Simulation summary

aqueous cleavage of the Si-Si bond of Si(OSiH3)(SiH3)(OH)-SiH3 (a cluster model of silicon with oxygen) by F⁻, 3 extra explicit H2O, [etchant] = 1 M, associative pathway | ωB97M-V/C-PCM//B3LYP-D4 (remark: this method missed its lab check) | Gibbs free energy barrier at 25 °C (largest rise from the reactants or any preceding minimum) 44.5 kJ mol⁻¹ | log10 of the Eyring rate constant per bond (s⁻¹) at 25 °C and 1 M etchant 5.0
aqueous cleavage of the Si-N bond of Si(NH2)2(OH)-NHSiH3 (a cluster model of silicon nitride) by NH2OH (by its O), 3 additional explicit water molecules, 1 M etchant, associative pathway, not the lowest path found | PBE0-D3(BJ)/SMD//B3LYP-D4 (remark: this method missed its lab check; ωB97M-V's Si-N barriers are far below those from measured etch rates) | Gibbs free energy barrier at 25 °C (largest rise from the reactants or any preceding minimum) 62.6 kJ mol⁻¹
nucleophilic cleavage by F⁻ of the Si–N bond in the SiH(OH)$_{2}$-NHSiH$_{3}$ cluster model of Si3N4 in aqueous media, 3 additional explicit water molecules, 1 M etchant, associative pathway, not the lowest path found | ωB97M-V/C-PCM//B3LYP-D4 (remark: this method missed its lab check; ωB97M-V's Si-N barriers are far below those from measured etch rates) | Gibbs free energy barrier at 25 °C (largest rise from the reactants or any preceding minimum) 68.6 kJ mol⁻¹
breaking of the Ge-Si bond in a cluster model of SiGe, Ge(OH)$_{2}$F-SiH$_{3}$, on reaction with HF$_{2}$⁻ in the aqueous phase, 3 additional explicit water molecules, 1 M etchant, associative pathway, not the lowest path found | r2SCAN-D4/SMD//B3LYP-D4 (remark: this method missed its lab check; ωB97M-V's barriers for Ge and SiGe are far above those from measured etch rates) | Gibbs free energy barrier at 25 °C (largest rise from the reactants or any preceding minimum) 140.4 kJ mol⁻¹
Si(NHSiH$_{3}$)$_{2}$(NH$_{2}$)-NH$_{2}$ + HF reaction in water (Si–N bond breaking, silicon nitride cluster model), 3 additional explicit water molecules, 1 M etchant, associative pathway, not the lowest path found | ωB97M-V/SMD//B3LYP-D4 (remark: this method missed its lab check; ωB97M-V's Si-N barriers are far below those from measured etch rates) | Gibbs free energy barrier at 25 °C (largest rise from the reactants or any preceding minimum) 18.7 kJ mol⁻¹
HF attack on a Ga(OH)$_{2}$(H$_{2}$O)-PH$_{2}$ cluster representing GaP with Ga–P bond rupture in aqueous medium, 4 extra explicit H2O, [etchant] = 1 M, incoming ligand coordinates to the metal first | LC-ωPBE-D3(BJ)/SMD//B3LYP-D4 (remark: this method missed its lab check; the metal has fewer neighbors than in many solids, so may react far more easily than its film; the metal may hold too few waters; ωB97M-V's barriers on metals are below measured ones) | activation free energy at 25 °C (largest rise from the reactants or any earlier minimum, on or off the pathway) 56.8 kJ mol⁻¹ | log10 of the Eyring rate constant per bond (s⁻¹) at 25 °C and 1 M etchant 2.8
HF attack on a Ge(SiH$_{3}$)$_{2}$F-SiH$_{3}$ cluster representing SiGe with Ge–Si bond rupture in aqueous medium, 3 extra explicit H2O, [etchant] = 1 M, associative pathway | r2SCAN-D4/SMD//B3LYP-D4 (remark: this method missed its lab check; ωB97M-V's barriers for Ge and SiGe are far above those from measured etch rates) | Gibbs free energy barrier at 25 °C (largest rise from the reactants or any preceding minimum) 152.6 kJ mol⁻¹ | log10 of the Eyring rate constant per bond (s⁻¹) at 25 °C and 1 M etchant -13.9
H$_{3}$PO$_{4}$-promoted aqueous-phase hydrolysis of the B-N linkage in the B(OH)$_{2}$-NHSiH$_{3}$ cluster representing SiBN, 3 extra explicit H2O, [etchant] = 1 M, associative pathway | r2SCAN-D4/SMD//B3LYP-D4 (remark: this method missed its lab check) | Gibbs free energy barrier at 25 °C (largest rise from the reactants or any preceding minimum) 58.4 kJ mol⁻¹ | log10 of the Eyring rate constant per bond (s⁻¹) at 25 °C and 1 M etchant 2.6